Simulation summary

Mn<sub>2</sub>P<sub>2</sub>O<sub>7</sub> (space group P2<sub>1</sub>/c) / r²SCAN+U shifted to the HSE06 gap / refractive index for 589 nm light polarised at an angle of 17° to the a-axis: 1.69 / refractive index n along [010] at λ = 589 nm: 1.71 / principal refractive index at 589 nm (axis inclined 24° to c): 1.71; vs experiment: Mn2P2O7 (C2/m): refractive index 1.695 (at 589 nm)
CeMg2TiN4 (space group Pmn21) / r²SCAN shifted to the HSE06 gap / index of refraction for a-polarized light (589 nm): 2.81 / refractive index n along [010] at λ = 589 nm: 2.60 / index of refraction along c at a wavelength of 589 nm: 2.81
Bi<sub>3</sub>B<sub>6</sub>O<sub>14</sub> (space group P1) / r²SCAN shifted to the HSE06 gap / index of refraction at 589 nm along a principal axis tilted 42° from b: 1.17 / refractive index for 589 nm light polarised at an angle of 40° to the a-axis: 1.62 / principal refractive index at 589 nm (axis inclined 9° to c): 1.93
Tl2Cu2ThSe4 (space group C2/m) / r²SCAN+rVV10 shifted to the HSE06 gap / refractive index n along [010] at λ = 589 nm: 3.31 / principal refractive index at 589 nm (axis nearly normal to the ab plane): 3.39 / refractive index for 589 nm light polarised at an angle of 9° to the a-axis: 3.48
In<sub>2</sub>AgAsS<sub>2</sub> (space group I-4m2) / r²SCAN+rVV10 shifted to the HSE06 gap / n<sub>⊥c</sub> (λ = 589 nm): 2.84 / index of refraction along c at a wavelength of 589 nm: 2.93
TiS<sub>2</sub>O<sub>6</sub> (space group P2<sub>1</sub>/c) / r²SCAN+U shifted to the HSE06 gap / principal refractive index at 589 nm (axis inclined 9° to c): 1.95 / refractive index n along [010] at λ = 589 nm: 2.17 / index of refraction at 589 nm approximately perpendicular to the bc-plane: 2.20
Na2SrNpO4 (space group P2/m) / r²SCAN shifted to the HSE06 gap / refractive index for 589 nm light polarised at an angle of 38° to the a-axis: 1.76 / principal refractive index at 589 nm (axis inclined 17° to c): 1.90 / refractive index n along [010] at λ = 589 nm: 1.91
ZnCeB<sub>5</sub>O<sub>10</sub> (space group P2<sub>1</sub>/c) / r²SCAN+U shifted to the HSE06 gap / refractive index for 589 nm light polarised at an angle of 11° to the a-axis: 1.69 / refractive index n along [010] at λ = 589 nm: 1.72 / principal refractive index at 589 nm (axis inclined 53° to c): 1.72
SrV<sub>2</sub>(PO<sub>4</sub>)<sub>2</sub>·2H<sub>2</sub>O (space group C2/m) / r²SCAN+U shifted to the HSE06 gap / refractive index for 589 nm light polarised at an angle of 20° to the a-axis: 1.72 / principal refractive index at 589 nm (axis inclined 44° to c): 1.74 / refractive index n along [010] at λ = 589 nm: 1.75
MoW<sub>3</sub>Se<sub>4</sub>S<sub>4</sub> (space group P-6m2) / r²SCAN+rVV10 shifted to the HSE06 gap / n<sub>⊥c</sub> (λ = 589 nm): 4.82 / index of refraction along c at a wavelength of 589 nm: 3.20
HfLa<sub>2</sub>N<sub>2</sub>S<sub>2</sub> (space group I4/mmm) / r²SCAN shifted to the HSE06 gap / n<sub>⊥c</sub> (λ = 589 nm): 2.92 / index of refraction along c at a wavelength of 589 nm: 2.98
CrAuGeS<sub>3</sub> (space group Cmcm) / r²SCAN shifted to the HSE06 gap / index of refraction for a-polarized light (589 nm): 4.43 / refractive index n along [010] at λ = 589 nm: 4.71 / index of refraction along c at a wavelength of 589 nm: 4.36